Simulation summary

r²SCAN run on B-ditantalum pentoxide, chromium in an interstitial position (Crᵢ) (remark: a lower state may be missing) finished: unpaired electrons (charge 0) = 0.0, local moment on the Cr atom (charge +5, in its PAW sphere) = 1.11 μB, local moment on the Cr atom (charge +4, in its PAW sphere) = 1.86 μB, local moment on the Cr atom (charge +3, in its PAW sphere) = 2.56 μB, local moment on the Cr atom (charge +2, in its PAW sphere) = 2.14 μB, local moment on the Cr atom (charge +1, in its PAW sphere) = 1.60 μB
PBE0-D3(BJ)/SMD//B3LYP-D4 with no outer waters run on the aqueous conversion of [MoO2(C2HO4)2(H2O)2] (distorted octahedral, singlet, ligand bound by 2 carboxyl O, protonated at carboxyl O ×2) to [MoO2(C2HO4)2] (octahedral, singlet, ligand bound by 4 carboxyl O, protonated at carboxyl O ×2), balanced by liquid water; ligand, in any protonation state: oxalate (remark: not checked against measurements) finished: standard Gibbs energy change at 25 °C = -29.0 kJ/mol
HSE06 run on rhombohedral perovskite lanthanum aluminium oxide, platinum in an interstitial position (Ptᵢ) (remark: a lower state may be missing; spin-orbit coupling matters here, and is left out; less sure for a partly filled d or f shell; r2SCAN misplaces the host's 4f levels; the host's gap may be too narrow; this method missed its lab check) finished: transition level above valence band (+2/0) = 3.58 eV, transition level below conduction band (+2/0) = 1.84 eV
ωB97M-V//ωB97X-D3(BJ) run on gaseous Ba(OH), name: hydroxobarium finished: Ba 6s share of the orbital emptied by vertical ionization = 90 %, share of the orbital emptied by vertical ionization that lies outside the free atoms' occupied shells = 10 %, root-mean-square radius of the orbital emptied by vertical ionization = 2.8 Å
RPBE-D3//r²SCAN+rVV10 run on Si(nPr)(OMe)3 adsorbed on bare α-MoO3(010), coverage 0.77 per nm², intact (remark: not checked against measurements; at best metastable, as a reacted form is lower in r2SCAN+rVV10) finished: adsorption energy (negative if bound) = -0.50 eV
B2GP-PLYP-D3(BJ)//ωB97X-D3(BJ) run on the gas-phase dissociative electron attachment e⁻ + SnH2(NH3) → SnH(NH3) + H⁻ (remark: not checked against measurements) finished: thermochemical threshold energy at 0 K = 2.16 eV
RPBE run on interfacial Mg in the Rh(111)/Al₂O₃(0001) coincidence interface (alpha polymorph of Al₂O₃, Al-terminated), one solute atom per 0.75 nm², matched at 3:1 surface cells, rotated by 30°, Al2O3 strained by -2.2% and -2.2% (remark: not checked against measurements; an idealized interface, with no sites tried inside the Al2O3; the cell's two interfaces act on each other across the thin layer; a lower structure may exist; a lower, rearranged form isn't counted) finished: segregation energy from a substitutional site in bulk Rh (negative if bound) (most stable site) = -0.47 eV
PBEsol run on La₃Pt₃Bi₄ [I4̄3d, cubic], r2SCAN structure (remark: without dispersion, so weakly bound layers or chains may lie too far apart) finished: product ρλ of resistivity and mean free path (constant mean free path) = 39.2 ×10⁻¹⁶ Ω m²
r²SCAN run on InGaZnO₄ (amorphous), O atom (bonded to 2 In, 1 Ga and 1 Zn; to 1 In, 1 Ga and 1 Zn without the defect; 2.45 Å from the defect) at an O vacancy (charge +2; the missing O was bonded to 3 In and 1 Zn; nearest metals In at 2.2 Å, In at 2.4 Å, Zn at 2.5 Å, In at 2.5 Å and Zn at 3.1 Å) (remark: such values missed their lab check; a learned potential made the glass) finished: quadrupole coupling C_Q of ¹⁷O = -2.18 MHz, field-gradient asymmetry η = 0.74
optB88-vdW//rev-vdW-DF2 run on surface reaction N₂H₄(ads) + Cl(ads) → NH₂NH(ads) + HCl(ads) on Mo(110) bearing 5.3 preadsorbed Cl per nm², 1.12 nm² cell (remark: not checked against measurements; the layer rearranges into a higher form than its reference, and a lower one may exist; an adsorbed state may be short-lived) finished: reaction energy (each species adsorbed separately) = 0.85 eV
HSE06 on r²SCAN geometries run on amorphous oxide with a metal composition of In:Ga:Zn = 3:1:1, O atom (neighbours Ga at 1.85 Å (which has 3 O), Ga at 1.89 Å (4 O), In at 2.24 Å (4 O); 2.6 Å from the defect) at an O vacancy holding one H (charge 0; as H on metal; the missing O was bonded to 2 In, 1 Ga and 1 Zn; nearest metals In at 2.0 Å, In at 2.1 Å, In at 2.5 Å, Zn at 2.6 Å and Ga at 3.2 Å) (remark: a learned potential made the glass; this form is never the stable one in HSE06) finished: net s spin on the atom (in its PAW sphere) = 0.006 electrons, net p spin on the atom (in its PAW sphere) = 0.042 electrons
r²SCAN+rVV10 run on bare, unpassivated (110) NiAl, C atom (bonded to H, O and 2 C) of intact adsorbed iPrOH, coverage 1.08 per nm² finished: bond length C-H = 1.10 Å, bond length C-O = 1.48 Å, bond length C-C = 1.51 Å, height above the adsorbate-free surface's top heavy atom = 3.1 Å
r²SCAN run on AlN (wurtzite), La content 8.33% of cation sites, (0001) film at -2% biaxial strain, one quasi-random Al44La4N48 cell (remark: not checked against measurements) finished: lattice constant a = 3.120 Å, lattice constant c = 5.145 Å
transition-state theory on rev-vdW-DF2//r²SCAN+rVV10 run on otherwise H-terminated Si(001)-(2×1) with rebonded SB steps, reaction P(SiH3)3(g) → P(SiH3)2* + SiH3* (dissociative adsorption) at two neighbouring rebonded atoms at a step's foot (bare Si and bare Si), 4.73 nm² cell (remark: r2SCAN+rVV10 missed its lab check on barriers) finished: log10 of the rate constant of crossing the barrier in s⁻¹ (from the adsorbed state, 400 °C) = 11.8, log10 of the rate constant of crossing the barrier in s⁻¹ (from the adsorbed state, 600 °C) = 11.9, log10 of the rate constant of crossing the barrier in s⁻¹ (from the adsorbed state, 800 °C) = 12.0, log10 of the rate constant of crossing the barrier in s⁻¹ (from the adsorbed state, 1000 °C) = 12.1
r²SCAN run on O at the Cu/TiN coincidence phase boundary with (111) planes facing each other and N-terminated TiN, one solute atom per 0.66 nm², matched at 4:3 surface cells, rotated by 30°, TiN strained by -2.4% and -2.4% (remark: not checked against measurements; an idealized interface, with no sites tried inside the TiN) finished: segregation energy from an interstitial site in bulk Cu (negative if bound) (most stable site) = -0.40 eV
transition-state theory on rev-vdW-DF2//r²SCAN+rVV10 run on a-Si₃N₄ with 4.3 F/nm² and 4.3 NH/nm², HfCl4 adsorbed, 1.16 nm² cell, gas at 10 Pa (remark: not checked against measurements; one patch of a glass that a learned potential made; the slab has a lower form) finished: log10 of the equilibrium fractional coverage by the intact molecule, ignoring reactions (250 °C) = -6.1
RPBE on r²SCAN geometries run on wolfram [Im3̄m, cubic], Ca on W's site at the top of the slip by 1/2[11-1] on (112) (remark: not checked against measurements) finished: segregation energy (on the site nearest the fault plane, negative if bound) = -0.893 eV
r²SCAN+rVV10//rev-vdW-DF2 run on conversion of Al(CH₃CH(CH₂)CH₃)2 and TiBr₄ into Al(CH₃CH(CH₂)CH₃)2Br and TiBr₃ (all adsorbed) on the aluminum-terminated (110) face of Al₃Ti (remark: the same calculation in rev-vdW-DF2 missed its lab check; may include the slab's own magnetism; the program warned about an electronic state; close to its periodic image, so may depend on the cell's size; further bonds break past the saddle) finished: activation barrier from the separately adsorbed reactants = 0.53 eV
scalar-relativistic r²SCAN run on an isolated pair of neutral Ar and Bi atoms, lowest electronic state found, the interaction energy over the bare nuclei's repulsion (remark: not checked against measurements; lacks spin-orbit coupling, which matters here) finished: screening function (1 Å apart) = 0.00900, screening function (1.1 Å apart) = 0.00676, screening function (1.2 Å apart) = 0.00510, screening function (1.3 Å apart) = 0.00385, screening function (1.4 Å apart) = 0.00289, screening function (1.5 Å apart) = 0.00216
r²SCAN run on complex of one oxygen vacancy and 2 hydrogen atoms near the a-Al₂O₃/a-InGa₃Zn₂O₈ interface, 4.9 Å into the amorphous InGa3Zn2O8 from interface 1 (remark: one site in one model; a lower structure may be missing; the passivant doesn't stay bonded at the defect; a nearby site is lower; a lower state of another sort isn't counted; includes a wider rearrangement of the stack; an unsure charge correction; not checked against measurements) finished: passivation reaction energy (negative if exothermic) exchanging atoms with H2 molecules (Fermi level at mid-gap of amorphous InGa3Zn2O8) = -2.72 eV
r²SCAN run on aluminium nitride [P6₃mc, hexagonal], slip by 1/3[1-100] on (0001), in the glide set, with 2×10²⁰ free electrons per cm³ (remark: not checked against measurements) finished: unstable stacking fault energy (relaxed only along the normal) = 2449 mJ/m², fraction of the slip at the energy's maximum (relaxed only along the normal) = 0.5, greatest restoring stress (relaxed only along the normal) = 42.74 GPa, fault energy after the whole slip (relaxed only along the normal) = 172 mJ/m²
r²SCAN + dilute-defect thermodynamics run on CaSi [Cmcm], interstitial Si, in an open site, not as a dumbbell, lowest such form found (remark: not checked against measurements; uses lower magnetic states in which it wasn't relaxed) finished: effective (Arrhenius) formation energy at 300 °C (stoichiometric crystal) = 2.56 eV, effective (Arrhenius) formation energy at 300 °C (0.2 at.% excess Ca) = 3.97 eV, effective (Arrhenius) formation energy at 300 °C (0.2 at.% excess Si) = 1.40 eV
binary-encounter-Bethe (BEB) theory on Hartree-Fock orbitals with an ωB97M-V threshold run on gaseous SeCl(OEt), name: chloro(ethoxo)selenium (remark: not checked against measurements) finished: electron-impact ionization rate coefficient (Maxwellian electrons, kT = 2 eV) = 3.8e-16 m³/s, electron-impact ionization rate coefficient (Maxwellian electrons, kT = 3 eV) = 2.8e-15 m³/s, electron-impact ionization rate coefficient (Maxwellian electrons, kT = 5 eV) = 1.7e-14 m³/s, electron-impact ionization rate coefficient (Maxwellian electrons, kT = 10 eV) = 9.1e-14 m³/s
transition-state theory on r²SCAN+rVV10 run on amorphous HfO₂ film surface with an areal OH density of 6.7/nm², reaction AsH3 → AsH2* + H*, 1.19 nm² cell, gas at 10 Pa (remark: this method missed its lab check on sticking probabilities; one patch of a glass that a learned potential made; with estimated vibrations) finished: log10 of the prefactor of the reaction from the adsorbed state in s⁻¹ (250 °C) = 11.7, log10 of the rate constant of the reaction from the adsorbed state in s⁻¹ (250 °C) = -6.8
r²SCAN ΔSCF on r²SCAN+rVV10 geometries run on (101)-oriented α-cristobalite SiO₂ with a single-silanol surface concentration of 4.9 × 10¹⁴ cm⁻², N atom (in C4H13N2Si; bonded to 2 C and Si; accepting an H bond from O) of the adsorbed product of the step O-H* + SiH(NMe2)3 → O-SiH(NMe2)2* + HNMe2, coverage 0.61 per nm² (remark: not checked against measurements; the product may have lower forms) finished: core-level N 1s binding-energy shift (relative to N bonded to 2 C and Si in gaseous SiH(NMe2)3) = 0.74 eV, initial-state part of the N 1s shift (relative to N bonded to 2 C and Si in gaseous SiH(NMe2)3) = 1.40 eV, final-state (screening) part of the N 1s shift (relative to N bonded to 2 C and Si in gaseous SiH(NMe2)3) = -0.66 eV
r²SCAN+rVV10 run on bare bixbyite Y2O3(111), ligand transfer O* + SF4 → O-SF3* + F*, which hands F to a top Y atom (originally bonded to 5 O), 1.94 nm² cell (remark: not checked against measurements; the ligand ends on another atom) finished: reaction energy (from the separated reactants to the product, at the best site found) = -4.05 eV
RPBE//rev-vdW-DF2 run on dissociation of adsorbed Ta(NH₂)(HI)I₂ to adsorbed Ta(NH₂)I₂ and HI on N-terminated ε-TaN(101̄1) (remark: the saddle is mainly another motion than the bond's breaking; further bonds break past the saddle) finished: activation barrier from the adsorbed reactant = 0.11 eV
r²SCAN-D4//ωB97X-D3(BJ) run on gaseous GeOF2, name: difluorooxogermanium (remark: this method's mean absolute error is over its lab check's limit) finished: vertical ionization energy = 11.83 eV
r²SCAN+rVV10 run on Cu(100), with half a layer of Cl in fourfold hollows (c(2×2)), reaction Cl* + BuSH → SBu* + HCl (BuSH = butanethiol), 1.01 nm² cell (remark: this method missed its lab check on barriers) finished: activation barrier (from the adsorbed state) = 1.27 eV, transition-state energy (relative to the separated reactants) = 0.85 eV
PBEsol ΔSCF on r²SCAN geometries run on TiN(001)–amorphous Al₂O₃–TiN(001) junction with O added at an areal density of 5.2 nm⁻², added Y atom (bonded to 7 O at 2.20 to 2.71 Å; 3.6 Å into the amorphous Al2O3 from the electrode's outer plane) at Y on Al's site (3.6 Å into the amorphous Al2O3 from the electrode's outer plane) in a stack (remark: atoms' shifts narrowly missed their lab check; one small model of the interface; the stack has a lower, rebuilt form; includes a wider rearrangement of the stack; atoms move off their sites; the oxide's binding energies are probably too high) finished: difference of the Y 3d binding energy from that of gaseous YF3 (the solid's counted from the Fermi level, and the gas's from the vacuum level) = -7.83 eV
LAK + Boltzmann transport with a constant relaxation time run on YIrSn [Pnma, orthorhombic], r2SCAN structure, axes b < a < c (remark: the same calculation in r2SCAN missed its lab check on Hall coefficients for a constant mean free path; a component's sign depends on the scattering that is assumed; so anisotropic that a polycrystal's value can lie far from the mean) finished: ordinary weak-field Hall coefficient at 295 K (negative if electron-like) (field along a) = 7.92 ×10⁻¹⁰ m³/C, ordinary weak-field Hall coefficient at 295 K (negative if electron-like) (field along b) = 2.91 ×10⁻¹⁰ m³/C, ordinary weak-field Hall coefficient at 295 K (negative if electron-like) (field along c) = 2.69 ×10⁻¹⁰ m³/C, ordinary weak-field Hall coefficient at 295 K (negative if electron-like) (averaged over directions) = 4.51 ×10⁻¹⁰ m³/C
PBE0-D3(BJ)//ωB97X-D3(BJ) run on the gas-phase dissociative electron attachment e⁻ + NbO(OH) → Nb(OH)⁻ + O (remark: not checked against measurements) finished: thermochemical threshold energy at 0 K = 6.70 eV